Compound; Space group; Theory; Bulk modulus [GPa]
TiNbGe; P4/nmm; GGA-PBEsol; 170